An O atom (bonded to 2 Al at 1.76 to 1.79 Å and 1 Ga at 2.06 Å; 2.5 Å from the defect's centre; 1.1 Å into the amorphous Al2O3 from the interface at the Ga face (0001) of Al0.25Ga0.75N) at an O vacancy (charge +2; 3.0 Å into the amorphous Al2O3 from the interface at the Ga face (0001) of Al0.25Ga0.75N) in a stack of Al2O3 on Al0.25Ga0.75N(0001) was studied in HSE06 ΔSCF (remark: atoms' shifts narrowly missed their lab check; one small model of the interface; the glass has partly ordered), where its core-level O 1s binding-energy shift (relative to the same atom without the defect) equals 1.58 eV. Within LAK on r²SCAN geometries, an O atom (bonded to 4 In at 2.03 to 2.28 Å) in a-InGaO (In:Ga = 3:1) (undefected host, quenched structure no. 7) (remark: such values missed their lab check; a learned potential made the glass; the sign means little, as η is near 1) is found to have a quadrupole coupling C_Q of ¹⁷O of -1.32 MHz. Within HSE06, the indium-tellurium pair (In_Si–Te_Si) in elemental silicon (charge 0, spin 1/2, about C3v symmetry, nucleus: In with 3 Si at 2.50 Å and 1 Te at 2.85 Å, part of the defect, 4.35 Å from the atom with the most spin) (remark: the cell is far too small for this state; the isotropic part lacks core polarization) is found to have an isotropic ¹¹⁵In hyperfine coupling a of 38.1 MHz and an axial ¹¹⁵In hyperfine coupling b (A∥ = a + 2b) of 3.94 MHz. γ-InSe (R3m) doped with Cd on 3.12% of the In sites (5.3×10²⁰ cm⁻³) (bulk layered, fixed cell of the undoped crystal (r2SCAN+rVV10), periodic neutral dopants, lower-half site (along z) with 3 Se and 1 In nearest neighbors, 3m site, SOC excluded) was studied in HSE06 on r²SCAN+rVV10 geometries (remark: not checked against measurements; another form is close in energy, and other methods may prefer it), where its Fermi level below the valence band edge (undoped host with as many holes in rigid bands) equals 0.320 eV and its density of states at the Fermi level (undoped host with as many holes in rigid bands) equals 2.8e+21 per eV per cm³. The aluminum-fluorine pair (Al_La–F_O) in hexagonal lanthanum sesquioxide (charge +1, on the O site with 6 La at 2.73 Å, atom: Al with 4 O at 1.80 to 1.81 Å, part of the defect) was studied in HSE06 ΔSCF on r²SCAN geometries (remark: such values missed their lab check, which had only other elements), where its core-level Al 2p binding-energy shift (relative to Al on La's site at charge 0) equals 0.09 eV. The reaction Mn* + 2 Cl* + 2 N2H4(g) → Mn vacancy + MnCl2(N2H4)2(g) at a top Mn atom (originally bonded to 5 Cl) on (10-14) MnCl2 (periodic surface cell, 1.58 nm² in area) was studied in ωB97M-V//r²SCAN+rVV10 (remark: not checked against measurements), where its overall reaction energy per atom removed equals 0.71 eV. Within HSE06 on r²SCAN geometries, an O atom (bonded to 2 In and 1 Ga; 3.94 Å from the defect) at an O vacancy (charge +2; the missing O was bonded to 4 In; nearest metals In at 2.2 Å, In at 2.4 Å, In at 2.5 Å, In at 2.7 Å and In at 3.6 Å) in amorphous In-Ga-Zn oxide (In:Ga:Zn = 4:1:1) (remark: such values missed their lab check; a learned potential made the glass) is found to have a quadrupole coupling C_Q of ¹⁷O of 6.03 MHz. The recoil ejection of H from the surface of initially clean Ge(100)-p(2×2) (asymmetric dimers) with 4.7 HCl/nm² added (3.377 eV H recoil perpendicular to and away from the surface, site 0.50 Å below the outermost atom, 1 H–Ge surface bond, cell area 1.28 nm², 0 K, one run) was studied in r²SCAN molecular dynamics, where its rise of the H (at 2.26 fs) equals 0.53 Å, its rise of the H (at 5.41 fs) equals 1.05 Å, its rise of the H (at 10.36 fs) equals 1.56 Å and its rise of the H (at 17.68 fs) equals 2.06 Å. Si-O bond breaking by H2PO4⁻(aq) in SiO2 modeled as a Si(OSiH3)(OH)F-OSiH3 cluster (with 3 extra explicit water molecules and 1 M etchant, via an associative route) was studied in PBE0-D3(BJ)/SMD//B3LYP-D4 (remark: this method missed its lab check; the change with temperature is unreliable), where its log10 of the Eyring rate per bond in s⁻¹ (80 °C, 1 mol/L of etchant) equals 6.0 and its log10 of the Eyring rate per bond in s⁻¹ (160 °C, 1 mol/L of etchant) equals 5.3. Within r2SCAN, oxygen vacancy near the GeO2/Ge(111) interface (at a depth of 3.0 Å in amorphous GeO2 from interface 1, 2-fold coordinated by Ge) (remark: one site in one model; one charge is only metastable; the same calculation in HSE06 missed its lab check) is found to have a transition level above valence band of Ge (+1/0) of -1.93 eV. Within r2SCAN, an O vacancy with added H near the interface of SiO2 on the polar faces of 4H-SiC (2.6 Å into the amorphous SiO2 from interface 1, the Si face, (0001), of 4H-SiC against SiO2) (remark: one site in one model; the passivant doesn't stay bonded at the defect; the same calculation in HSE06 missed its lab check) is found to have a transition level above valence band of 4H-SiC (+1/0) of 0.88 eV and a transition level above valence band of 4H-SiC (0/-1) of 2.12 eV. The calcium-vacancy pair (Ca_Ga–V_Ga) in monoclinic gallium sesquioxide (on Ga bonded to 4 O at 1.84 Å on average and Ga bonded to 6 O at 2.00 Å on average, magnetization 2 μB per cell at charge 0 and 1 μB per cell at charge -1) was studied in HISS (remark: the same atoms are lower as another defect), where its mass-weighted displacement ΔQ between the charge states (0/-1) equals 2.75 amu^½ Å and its largest displacement of an atom between the charge states (0/-1) equals 0.17 Å.